DFT results

At the RPBE//r2SCAN+rVV10 level, the reaction Al* + 3 F* + 3 Hhfac(g) → Al vacancy + Al(hfac)3(g) + 3 HF(g) at a top Al atom (originally bonded to 3 F and 3 O) on F-terminated α-Al2O3(0001) (10.2 F/nm²) (in a rebuilt form of the surface, 1.37 nm² cell) (remark: r2SCAN+rVV10 missed its lab check on which materials etch; the starting site has a lower form; the surface has many rebuilt forms, and lower ones may exist) shows an overall reaction energy per atom removed of 2.39 eV.

At the rev-vdW-DF2//r2SCAN+rVV10 level, the reaction Zr* + 4 F* + 3 CH3OH(g) → Zr vacancy + ZrF(OCH3)3(g) + 3 HF(g) at a top Zr atom (originally bonded to 6 F) on β-ZrF4(100) (1.54 nm² cell) (remark: r2SCAN+rVV10 missed its lab check on which materials etch) shows an overall reaction energy per atom removed of 3.83 eV.

According to rev-vdW-DF2//r2SCAN+rVV10, the reaction Zr* + 4 HCOOH(g) → Zr vacancy holding 4 H + Zr(HCOO)4(g) at a top Zr atom (originally bonded to 6 O) on clean m-ZrO2(-111) (1.33 nm² cell) (remark: r2SCAN+rVV10 missed its lab check on which materials etch) has an overall reaction energy per atom removed of -1.39 eV.

According to rev-vdW-DF2//r2SCAN+rVV10, the reaction Hf* + 4 F* + 2 Hdmae(g) → Hf vacancy + HfF2(dmae)2(g) + 2 HF(g) (dmae = 2-dimethylaminoethoxide) at a top Hf atom (originally bonded to already come out onto the surface, 6.3 Å from its site, and has 6 F) on F-terminated m-HfO2(-111) (18.3 F nm⁻²) (in a rebuilt form of the surface, 1.31 nm² cell) (remark: r2SCAN+rVV10 missed its lab check on which materials etch; the last uptake includes an O atom's return to its site; the surface has many rebuilt forms, and lower ones may exist; the surface is metastable, as it has a lower form) has an overall reaction energy per atom removed of 2.04 eV.

According to rev-vdW-DF2//r2SCAN+rVV10, the reaction Ni* + 2 Cl* + 2 Hhfac(g) → Ni vacancy + Ni(hfac)2(g) + 2 HCl(g) at a top Ni atom (originally bonded to 5 Cl) on NiCl2(10-14) surface (1.44 nm² cell) (remark: r2SCAN+rVV10 missed its lab check on which materials etch; a structure isn't fully relaxed; another spin state is close in energy) has an overall reaction energy per atom removed of 1.68 eV.

At the rev-vdW-DF2//r2SCAN+rVV10 level, the reaction Mg* + 2 F* + SiBr4(g) → Mg vacancy + MgFBr(g) + SiFBr3(g) at a top Mg atom (originally bonded to 5 F) on MgF2(110) surface (1.58 nm² cell) (remark: r2SCAN+rVV10 missed its lab check on which materials etch) shows an overall reaction energy per atom removed of 4.72 eV.

At the HSE06-D3(BJ)//r2SCAN+rVV10 level, the reaction Sc* + 3 F* + 3 CH4(g) → Sc vacancy + Sc(CH3)3(g) + 3 HF(g) at a top Sc atom (originally bonded to 6 F) on hexacoordinate site on the (100) face of ScF3 (1.62 nm² cell) (remark: r2SCAN+rVV10 missed its lab check on which materials etch; includes a rearrangement of the surface; the vacancy's form may be peculiar to r2SCAN+rVV10) shows an overall reaction energy per atom removed of 12.86 eV.

At the RPBE//r2SCAN+rVV10 level, the etch reaction 1/2 Cr2O3(s) + 3 Hhfac(g) → Cr(hfac)3(g) + 1.5 H2O(g) of bulk solid phase of Cr2O3 [R-3c] (remark: only r2SCAN+rVV10 has a lab check's verdict) shows an overall reaction energy per atom removed of -0.80 eV.

According to RPBE//r2SCAN+rVV10, the etch reaction HfF4(s) + Hacnac(g) → HfF3(acnac)(g) + HF(g) (acnac = 4-iminopent-2-en-2-olate) of bulk solid phase of HfF4 [C2/c] (remark: only r2SCAN+rVV10 has a lab check's verdict) has an overall reaction energy per atom removed of 0.59 eV.

According to HSE06-D3(BJ)//r2SCAN+rVV10, the reaction Al* + 3 F* + CH4(g) → Al vacancy + AlF2(CH3)(g) + HF(g) at a top Al atom (originally bonded to 5 F) on amorphous AlF3 (1.39 nm² cell) (remark: r2SCAN+rVV10 missed its lab check on which materials etch; one site of one small amorphous model) has an overall reaction energy per atom removed of 5.56 eV.

According to ωB97M-V//r2SCAN+rVV10, the reaction Ga* + 3 F* + 3 CH4(g) → Ga vacancy + Ga(CH3)3(g) + 3 HF(g) at a top Ga atom (originally bonded to 5 F) on GaF3(01-12), fivefold site (2.01 nm² cell) (remark: r2SCAN+rVV10 missed its lab check on which materials etch) has an overall reaction energy per atom removed of 7.36 eV.

According to RPBE//r2SCAN+rVV10, the reaction Rh* + HCOOH(g) → Rh(HCOO)(g) + 0.5 H2(g) at the added Rh atom (originally bonded to 3 Rh) on adatom on Rh(111) (1.55 nm² cell) (remark: not checked against measurements; its electronic state is in doubt; r2SCAN+rVV10's magnetism here may be an artefact) has an overall reaction energy per atom removed of 2.76 eV.

At the RPBE//r2SCAN+rVV10 level, the reaction Zn* + 2 F* + CH3CN(g) → Zn vacancy + ZnF2(CH3CN)(g) at a top Zn atom (originally bonded to 4 F and 1 O) on fluorinated wurtzite ZnO(10-10), with 11.9 F per nm² (1.34 nm² cell) (remark: not checked against measurements; the surface is metastable, as it has a lower form) shows an overall reaction energy per atom removed of 1.02 eV.

According to rev-vdW-DF2//r2SCAN+rVV10, the reaction La* + 3 F* + 2 SiH4(g) → La vacancy + LaH2F(g) + 2 SiH3F(g) at a top La atom (originally bonded to 9 F) on LaF3(0001) surface (1.33 nm² cell) (remark: r2SCAN+rVV10 missed its lab check on which materials etch) has an overall reaction energy per atom removed of 8.17 eV.

At the ωB97M-V//r2SCAN+rVV10 level, the etch reaction MgCl2(s) + C2H6(g) → MgCl(C2H5)(g) + HCl(g) of bulk solid phase of MgCl2 [R-3m] (remark: only r2SCAN+rVV10 has a lab check's verdict) shows an overall reaction energy per atom removed of 5.04 eV.

According to rev-vdW-DF2//r2SCAN+rVV10, the etch reaction Cu(s) + 2 HCl(g) + pyridine(g) → CuCl2(py)(g) + H2(g) (py = pyridine) of bulk copper [Fm-3m] (remark: only r2SCAN+rVV10 has a lab check's verdict) has an overall reaction energy per atom removed of 0.15 eV.

At the ωB97M-V//r2SCAN+rVV10 level, the etch reaction 1/2 In2O3(s) + 3 HCl(g) + 2 PMe3(g) → InCl3(PMe3)2(g) + 1.5 H2O(g) of bulk solid phase of In2O3 [Ia-3] (remark: only r2SCAN+rVV10 has a lab check's verdict) shows an overall reaction energy per atom removed of -2.60 eV.

At the HSE06-D3(BJ)//r2SCAN+rVV10 level, the reaction Ga* + 3 F* + 2 CO(g) → Ga vacancy + GaF3(CO)2(g) at a top Ga atom (originally bonded to 3 F and 2 O) on (010) surface of fluorinated β-Ga2O3, 11.6 F atoms/nm² (1.37 nm² cell) (remark: not checked against measurements; the surface is metastable, as it has a lower form) shows an overall reaction energy per atom removed of 3.47 eV.

At the r2SCAN+rVV10 level, the reaction Zr* + 4 F* + Sn(acac)2(g) → Zr vacancy + ZrF3(acac)(g) + SnF(acac)(g) at a top Zr atom (originally bonded to 6 F) on β-phase ZrF4(-111) (1.80 nm² cell) (remark: this method missed its lab check on which materials etch) shows an overall reaction energy per atom removed of 2.29 eV.

At the rev-vdW-DF2//r2SCAN+rVV10 level, the reaction Zn* + 2 Cl* + pyridine(g) → Zn vacancy + ZnCl2(py)(g) (py = pyridine) at a top Zn atom (originally bonded to 4 Cl) on δ-ZnCl2(100) surface (1.82 nm² cell) (remark: not checked against measurements) shows an overall reaction energy per atom removed of 1.19 eV.

According to rev-vdW-DF2//r2SCAN+rVV10, the reaction Y* + 3 HCl(g) + NH3(g) → Y vacancy holding 3 H + YCl3(NH3)(g) at a top Y atom (originally bonded to 5 O) on clean Y2O3(111) surface of the bixbyite phase (1.94 nm² cell) (remark: not checked against measurements) has an overall reaction energy per atom removed of -1.54 eV.

At the RPBE//r2SCAN+rVV10 level, the reaction Ti* + 4 HCOOH(g) → Ti vacancy holding 4 H + Ti(HCOO)4(g) at a top Ti atom (originally bonded to 5 O) on clean anatase TiO2(101) (1.55 nm² cell) (remark: r2SCAN+rVV10 missed its lab check on which materials etch; the last uptake includes an O atom's return to its site) shows an overall reaction energy per atom removed of 0.43 eV.